First-principles data

PtCu₂Zn₃ (P4/mmm) by r2SCAN+SOC → average volume per atom 13.0 Å³ per atom
Sc3AlN4 (I4/mmm), at 2.5 GPa by r²SCAN → average volume per atom 10.7 Å³ per atom